First-principles data

## bare Al(111), C atom (in C5H5; bonded to H and 2 C; one of 4 alike) of the adsorbed product of the step RuCp2 → Ru(C5H5)* + C5H5*, coverage 0.91 per nm²
RPBE ΔSCF on r²SCAN+rVV10 geometries results
remark: its lab check passed, but had no case like this; the product may have lower forms
core-level C 1s binding energy (from the Fermi level, calibrated to one measured line): 284.14 eV

## bixbyite indium oxide (Ia$\bar{3}$, No. 206), substitutional molybdenum on the indium site (Mo$_\text{In}$), charge +1, spin 1, on the In site with 6 O at a mean 2.19 Å, about C2 symmetry, nucleus: In with 6 O at 2.13 to 2.28 Å, 3.85 Å from the atom with the most spin, mean of 2 alike
r²SCAN on HSE06 geometries results
quadrupole coupling eQVzz/h of ¹¹⁵In: 171 MHz
net spin on the atom (in its Voronoi cell): 0.003 electrons

## wurtzite aluminum nitride (P6$_{3}$mc, No. 186), substitutional antimony on the nitrogen site (Sb$_\text{N}$), charge -1, spin 1/2, about Cs symmetry, nucleus: Al with 4 N at 1.86 to 1.93 Å and 1 Al at 2.63 Å, 2.63 Å from the atom with the most spin, mean of 2 alike
PBEsol on HSE06 geometries results
quadrupole coupling eQVzz/h of ²⁷Al: 2.92 MHz
net spin on the atom (in its Voronoi cell): 0.085 electrons

## clean Pt(111), surface Pt atom (bonded to 9 Pt, and to Ti of the adsorbate; level with the adsorbate-free surface's top heavy atom; one of 2 alike) beside the adsorbed product of the step TiCl3* → TiCl2* + Cl* (earlier: TiCl4 dissociates at its bond to Cl), surface coverage 0.94 nm⁻²
r²SCAN ΔSCF on r²SCAN+rVV10 geometries results
remark: its lab check passed, but had no case like this; the program warned about the relaxation's electronic state; the product may have lower forms
core-level Pt 4f7/2 binding energy (from the Fermi level, calibrated to one measured line): 70.74 eV
core-level Pt 4f7/2 binding-energy shift (relative to the substrate's own line): -0.32 eV
initial-state part of the Pt 4f7/2 shift (relative to the substrate's own line): -0.46 eV
final-state (screening) part of the Pt 4f7/2 shift (relative to the substrate's own line): 0.14 eV

## IGZO (P2/m, No. 10), substitutional rhodium on the gallium site (Rh$_\text{Ga}$), Ga and Zn ordered in rows, charge -1, spin 1/2, about Cs symmetry, nucleus: O with 1 Ga at 1.81 Å, 2 Zn at 1.95 to 2.19 Å and 1 Rh at 2.09 Å, 2.09 Å from the atom with the most spin, mean of 2 alike
HSE06 results
isotropic ¹⁷O hyperfine coupling a: -1.44 MHz
axial ¹⁷O hyperfine coupling b (A∥ = a + 2b): -5.16 MHz
quadrupole coupling eQVzz/h of ¹⁷O: 4.11 MHz
field-gradient asymmetry η: 0.33
net spin on the atom (in its Voronoi cell): 0.028 electrons
net p spin on the atom (in its PAW sphere): 0.015 electrons

## aqueous-phase H$_{2}$O$_{2}$ oxidation of the Ge-H bond in the GeH(GeH$_{3}$)(OH)-H cluster model of Ge, reactants plus 3 explicit H2O, etchant conc. 1 M, multistep oxidative route
PBE0-D3(BJ)/SMD//B3LYP-D4 results
remark: this method missed its lab check
Gibbs energy of the reactant complex relative to the separated reactants (25 °C): 18.4 kJ/mol
Gibbs energy of the first transition state relative to the separated reactants (Ge-O forms and 2 H transfers, 25 °C): 88.0 kJ/mol
Gibbs energy of the intermediate relative to the separated reactants (adduct, 25 °C): 87.3 kJ/mol
Gibbs energy of the second transition state relative to the separated reactants (H-O forms, Ge-H breaks and O-O breaks, 25 °C): 143.4 kJ/mol
Gibbs energy of the product complex relative to the separated reactants (25 °C): -363.7 kJ/mol

## bare Cu(111), C atom (bonded to H and C, and to 3 Cu of the surface; one of 2 alike) of intact adsorbed C2H2, coverage 1.14 per nm²
RPBE ΔSCF on r²SCAN+rVV10 geometries results
core-level C 1s binding energy (from the Fermi level, calibrated to one measured line): 283.64 eV

## ordered Mg$_{0.5}$Zn$_{0.5}$O (Pmc2$_{1}$, No. 26), substitutional niobium on the magnesium site (Nb$_\text{Mg}$), chemically ordered alloy
DD-RSH-CAM results
distance from the Nb atom to its nearest neighbour, O (charge +3): 1.83 Å
displacement of the Nb atom from the lattice site (charge +3): 0.05 Å
distance from the Nb atom to its nearest neighbour, O (charge +2): 1.90 Å
displacement of the Nb atom from the lattice site (charge +2): 0.19 Å
distance from the Nb atom to its nearest neighbour, O (charge +1): 2.01 Å
displacement of the Nb atom from the lattice site (charge +1): 0.25 Å

## AlN (wurtzite), Mg content 12.5% and Ge content 12.5% of cation sites, zero stress, single Al$_{36}$Mg$_{6}$Ge$_{6}$N$_{48}$ SQS, homogeneous polarization switching via the nonpolar h-BN-like phase
r²SCAN+rVV10 results
remark: this method missed its lab check; real films switch at far lower fields
intrinsic coercive field from the path's steepest slope (forward): 31.5 MV/cm
intrinsic coercive field from the path's steepest slope (backward): 31.0 MV/cm

## gaseous AlMe2(AsH3), name: (arsine)dimethylaluminium
r²SCAN-D4//ωB97X-D3(BJ) results
remark: not checked against measurements; another form is lower in this method
adiabatic electron affinity (the anion is in loosely held pieces): 0.53 eV
anion vertical detachment energy (the anion is in loosely held pieces): 1.10 eV

## h-boron nitride, oxygen–carbon defect pair (O$_\text{N}$–C$_\text{N}$), at the measured lattice, charge 0, atom: B with 1 C at 1.43 Å, 1 N at 1.43 Å and 1 O at 1.54 Å, 1.4 Å from the defect
HSE06 ΔSCF on r²SCAN geometries results
remark: such values missed their lab check, which had only other elements
core-level B 1s binding-energy shift (relative to the perfect crystal): -0.65 eV

## pristine p(2×2)-reconstructed Ge(100) with buckled dimers, C atom (bonded to H and 2 C, and to Ge of the surface; one of 2 alike) of intact adsorbed benzene, surface coverage 0.78 nm⁻²
r²SCAN on r²SCAN+rVV10 geometries results
Bader charge of C (ground state): -0.20 e
Bader charge of C (with the core hole, counting its charge): -1.20 e
adsorbate's gain of Bader electrons with the core hole (which overstates the charge transfer): 0.56
range of the initial-state C 1s shifts over the like atoms (highest less lowest): 0.07 eV

## niobium nitride (Fm$\bar{3}$m, No. 225), uniaxial deformation normal to the (110) planes, Poisson effect suppressed
r2SCAN results
remark: in r2SCAN the structure is unstable, or nearly so, even before it's strained
true tensile stress (at 36% tensile strain): 49.7 GPa
true tensile stress (at 39% tensile strain): 49.7 GPa
true tensile stress (at 42% tensile strain): 49.4 GPa
true tensile stress (at 45% tensile strain): 48.8 GPa
true tensile stress (at 48% tensile strain): 48.0 GPa

## α-alumina (R$\bar{3}$c, No. 167), gallium–carbon defect pair (Ga$_\text{Al}$–C$_\text{Al}$), charge +2, spin 1/2, about C1 symmetry, nucleus: O with 3 Al at 1.86 to 2.02 Å, with the most spin
r²SCAN on HSE06 geometries results
quadrupole coupling eQVzz/h of ¹⁷O: -10.4 MHz
net spin on the atom (in its Voronoi cell): 0.664 electrons

## Si(111) with one H bonded to every outermost Si atom, etch step Cl2(g) → Cl (on a further Si) + Cl (on a further Si), with the surface's Si-Si and Si-Si parted, and Si-H formed (the first reaction of Cl2 near the Si-Si back bond of (*Si)2SiCl2; once the site has reacted with 1 HCl), surface unit cell of 1.15 nm²
r²SCAN+rVV10 results
remark: this method missed its lab check on barriers; another bond may react more easily
activation barrier (from the adsorbed state): 0.64 eV
transition-state energy (relative to the separated reactants): 0.39 eV
reverse barrier: 1.40 eV
overall barrier (largest rise from any state to a later one): 0.64 eV

## amorphous ternary oxide containing indium and gallium in a mole ratio of 1 to 2, O atom (bonded to 3 Ga; 2.79 Å from the defect) at an O vacancy holding one H (charge -1; as H on metal; the missing O was bonded to 1 In and 3 Ga; nearest metals Ga at 1.4 Å, Ga at 2.0 Å, Ga at 2.3 Å, In at 3.1 Å and Ga at 3.3 Å)
r2SCAN results
remark: not checked against measurements; a learned potential made the glass; metals trap two of the electrons, and in HSE06 such forms are almost never as stable as charge +1; without the cell's charged background, about 0.2 eV higher per unit of positive charge; with the core hole its sign may differ
initial-state O 1s binding-energy shift (relative to its element's mean in the defect-free film): -0.41 eV
initial-state O 1s binding-energy shift (relative to the same atom without the defect): -0.05 eV

## α-Si3N4 (P31c), interstitial Al, in the growth that favours it most, with chemical potentials relative to the elements of -1.03 eV for Al
r²SCAN with HSE06 band edges results
remark: a lower state may be missing; an unsure finite-size correction; not checked against measurements
formation energy with Fermi level at valence band top (charge -5): 31.09 eV

## C-type yttrium oxide, aluminum–aluminum defect pair (Al$_\text{Y}$–Al$_\text{Y}$), charge 0, C1 symmetry, local vibrational mode: the 2nd highest of 3, mainly a stretch of O-Al
RPBE at r²SCAN's lattice results
remark: its lab check passed, but had no case like this; the structure may be metastable in r2SCAN; may lie within the host's longitudinal optical band
harmonic wavenumber: 627 cm-1

## La-doped HfO2/SiO2 on Si(001), added Cl atom (bonded to 1 Si at 2.04 Å; 1.3 Å into the amorphous SiO2 from the Si/SiO2 interface at the channel's lower face) at a Si dangling bond (backed by two Si and one O) with added Cl (charge 0; 0.4 Å into the amorphous SiO2 from the Si/SiO2 interface at the channel's lower face) in a stack
PBEsol ΔSCF on HSE06 geometries results
remark: atoms' shifts narrowly missed their lab check; one small model of the interface
core-level Cl 2p3/2 binding energy (from the valence band maximum of Si, calibrated to one measured line): 198.95 eV

## zinc-blende gallium arsenide, magnesium–gallium defect pair (Mg$_\text{Ga}$–Ga$_\text{As}$), charge -1, atom: Mg with 3 As at 2.52 to 2.53 Å and 1 Ga at 2.93 Å, part of the defect
HSE06 ΔSCF on r²SCAN geometries results
remark: such values missed their lab check, which had only other elements; one k-point can split like atoms by about 0.3 eV; the frozen core may make Mg's shifts 10 to 20% too large
core-level Mg 2p binding-energy shift (relative to Mg on Ga's site at charge -1): 0.81 eV

## amorphous ternary oxide containing gallium and zinc in a mole ratio of 1 to 2, O atom (bonded to 1 Ga and 3 Zn; 2.95 Å from the defect) at an O vacancy (charge +2; the missing O was bonded to 1 Ga and 3 Zn; nearest metals Zn at 2.3 Å, Zn at 2.8 Å, Zn at 3.3 Å, Zn at 3.3 Å and Zn at 3.6 Å)
LAK on r²SCAN geometries results
remark: such values missed their lab check; a learned potential made the glass; includes a lasting rearrangement of the glass
quadrupole coupling C_Q of ¹⁷O: -1.72 MHz

## hydroxylated monoclinic HfO2(001), with 7.6 bridging OH per nm², Al atom (in CH3AlCl; bonded to C and Cl, and to 3 O of the surface) of the adsorbed product of the step O-H* + AlMe2Cl → O-AlMeCl* + CH4, coverage 0.95 per nm²
r²SCAN+rVV10 results
remark: the product may have lower forms
bond length Al-C: 1.96 Å
bond length Al-Cl: 2.36 Å
shortest bond length Al-O (to the surface): 1.82 Å
longest bond length Al-O (to the surface): 1.98 Å
height above the adsorbate-free surface's top heavy atom: 0.7 Å

## near-interface Ge dangling bond with three Ge back-bonds at GeO$_{2}$/Ge(001), 1.5 Å into the Ge from interface 2, total charge -1, reaction: Ge-H → bare Ge + H in a nearby bond
HISS results
remark: one path at one site in one model; the bonds that change differ from those named; the products have a lower arrangement; not checked against measurements
energy of the final state relative to the neutral passivated site alone and an electron at the conduction edge of Ge: 1.58 eV

## hydroxylated hexagonal La$_{2}$O$_{3}$(0001) with a surface OH concentration of 10.0 × 10¹⁴ cm⁻², reaction O-H* + AlMe3 → O-AlMe2* + CH4 (first ligand exchange), surface cell area 1.20 nm²
r²SCAN+rVV10 results
Bader charge of the reacting O atom at the transition state: -1.46 e
Bader charge of the reacting H atom at the transition state: 0.55 e
Bader charge of the reacting Al atom at the transition state: 2.46 e
Bader charge of the reacting C atom at the transition state: -0.54 e

## wurtzite GaN (P63mc), F on N's site next to Zn on Ga's site, charge +1
r2SCAN results
remark: such values missed their lab check
initial-state N 1s binding-energy shift from the perfect crystal (mean over 3 atoms 2.5 Å from the defect's centre): 0.03 eV
initial-state N 1s binding-energy shift from the perfect crystal (mean over 3 atoms 3.3 Å from the defect's centre): 0.61 eV
initial-state N 1s binding-energy shift from the perfect crystal (mean over 2 atoms 3.8 Å from the defect's centre): 0.62 eV
initial-state N 1s binding-energy shift from the perfect crystal (mean over 2 atoms 4.1 Å from the defect's centre): 0.59 eV

## zircon-type ZrSiO$_{4}$, vacancy–fluorine defect pair (V$_\text{O}$–F$_\text{O}$), charge 0, spin 1/2, about Cs symmetry, nucleus: Zr with 7 O at 2.10 to 2.29 Å, 3.01 Å from the atom with the most spin
HSE06 results
remark: hardly checked against measurements for such a metal; this charge is never the stable one; much of the isotropic part may be the PAW potential's error; the isotropic part is numerically unsure by about 3 MHz; the orbital term is left out, and may be large; the isotropic part lacks core polarization
isotropic ⁹¹Zr hyperfine coupling a: -19.9 MHz

## glassy Zr$_{2}$Al$_{2}$O$_{7}$, reaction Al-O + H2 → Al-H + H-O of one molecule with one Al-O bond, 3-bond average, typical sites
r²SCAN on r²SCAN+rVV10 geometries results
remark: the same calculation in r2SCAN+rVV10 missed its lab check on reaction energies; a learned potential made the glass; the search is unsure in glasses with a metal; many such bonds gave no path; at some sites the attacked bond doesn't fully break
reaction energy (from the free gas and the empty glass, negative if favourable): 1.45 eV

## hydroxylated (0001) surface of wurtzite ZnO with 5.6 bridging OH groups per nm², surface Zn atom (bonded to 4 O; 1.3 Å below the adsorbate-free surface's top heavy atom; one of 4 alike) beside intact adsorbed C2H4, surface coverage 0.92 nm⁻²
r²SCAN+rVV10 results
remark: the slab has an unscreened polarization field; a bond of the surface opens
shortest bond length Zn-O: 1.95 Å
longest bond length Zn-O: 2.03 Å

## CH$_{3}$CO on the (100) surface of iridium
rev-vdW-DF2 results
shortest bond from adsorbate C to surface Ir: 2.10 Å
shortest bond from adsorbate O to surface Ir: 2.13 Å
C-H bond length within the adsorbate: 1.10 Å
C-C bond length within the adsorbate: 1.50 Å
C-O bond length within the adsorbate: 1.41 Å

## amorphous ternary oxide containing indium and zinc in a mole ratio of 1 to 2, O atom (bonded to 2 In and 2 Zn; 3.45 Å from the defect) at an O vacancy holding two H (charge +2; as one H on metal and a hydroxyl; the missing O was bonded to 1 In and 3 Zn; nearest metals Zn at 1.7 Å, In at 1.9 Å, Zn at 2.2 Å, Zn at 2.7 Å and In at 3.3 Å)
r2SCAN results
remark: such values missed their lab check; a learned potential made the glass
quadrupole coupling C_Q of ¹⁷O: -2.91 MHz
field-gradient asymmetry η: 0.44

## amorphous LaAlO3, reaction Al-O + CH3OH → Al-OCH3 + H-O of one molecule with one Al-O bond, at one 1.78 Å bond picked for a low transition state and for a low product, with the attacked Al bonded to 4 O, and the leaving O to 3 Al and 1 La at angles of 91°, 92° and 175° to the bond, before the molecule comes
r²SCAN+rVV10 results
remark: a learned potential made the glass
Bader charge of the attacked Al: 2.47 e
Bader charge of the leaving O: -1.65 e

## overlayer of Al$_{2}$O$_{3}$ on (001)-oriented In$_{0.5}$Ga$_{0.5}$As terminated by cations, As atom (bonded to 1 Ga at 2.52 Å and 2 In at 2.59 to 2.63 Å; 2.7 Å from the defect's centre; 1.9 Å into the In0.5Ga0.5As from the interface) at a Ga dangling bond (backed by two As and one O) with Si in place of the Ga (charge 0; 0.2 Å into the In0.5Ga0.5As from the interface) in a stack
HSE06 results
remark: one small model of the interface; the alloy is an ordered stand-in
intrinsic-atomic-orbital (IAO) charge of As (ground state): -0.22 e